## an O vacancy holding two H in amorphous Ga-Zn oxide (Ga:Zn = 1:2)
HISS results
remark: a learned potential made the glass; not checked against measurements
SD over sites of the lowest one-hop barrier, H moving among the metal atoms, q = 0: 0.45 eV
standard deviation over sites of the lowest single-jump migration barrier (two metal–H to one metal–H plus OH, charge 0): 0.30 eV
site-to-site spread (1σ) in the lowest elementary-step reaction barrier from two metal-coordinated H to H2 at charge 0: 0.49 eV